r2SCAN gives tetragonal Gd4Si2O7Se3 in I4_1/amd a zz component of the Si electric-field-gradient tensor in its principal axis system of -2.77 ×10²¹ V/m² and a silicon electric field gradient (EFG) asymmetry parameter of 0.95.
r2SCAN+rVV10 gives hexagonal WMo3S8 in P-6m2 an electron effective mass in the ab plane of 0.60 m₀ and an electron effective mass me* along the c direction of 1.6 m₀.
r2SCAN+rVV10 predicts that rhombohedral Cs4Rb3NaBr8 in R-3m has an average atomic basin volume of cesium from Bader analysis of 40.4 Å^3, an average atomic basin volume of rubidium from Bader analysis of 29.2 Å^3, an average atomic basin volume of sodium from Bader analysis of 11.7 Å^3 and an average atomic basin volume of bromine from Bader analysis of 48.5 Å^3.
r2SCAN gives cubic Cu6TiGeS8 in F-43m an average atomic basin volume of copper from Bader analysis of 13.2 Å^3, an average atomic basin volume of titanium from Bader analysis of 10.4 Å^3, an average atomic basin volume of germanium from Bader analysis of 13.6 Å^3 and an average atomic basin volume of sulfur from Bader analysis of 23.4 Å^3.
r2SCAN predicts that orthorhombic Y2Zn2Ga in Cmmm has a zz component of the Y electric-field-gradient tensor in its principal axis system of 3.18 ×10²¹ V/m², an yttrium electric field gradient (EFG) asymmetry parameter of 0.71, a zz component of the Zn electric-field-gradient tensor in its principal axis system of 5.18 ×10²¹ V/m², a zinc electric field gradient (EFG) asymmetry parameter of 0.80, a magnitude of e²qQ/h at the Zn site of 15.3 MHz and a position of the highest-frequency peak in the zinc NQR spectrum of 4.18 MHz.
r2SCAN gives rhombohedral Sr2Pd6GaAs in R-3m a magnitude of e²qQ/h at the Ga site of 67.2 MHz, a position of the highest-frequency peak in the gallium NQR spectrum of 33.6 MHz, a zz component of the As electric-field-gradient tensor in its principal axis system of 6.00 ×10²¹ V/m², an arsenic electric field gradient (EFG) asymmetry parameter of 0.00, a magnitude of e²qQ/h at the As site of 45.1 MHz and a position of the highest-frequency peak in the arsenic NQR spectrum of 22.6 MHz.
HSE06 gives orthorhombic BaPdCl5 in Immm a calculated band gap of 1.1 eV.
r2SCAN gives trigonal BaBiPuO6 in P-31c an electron effective mass in the ab plane of 13 m₀.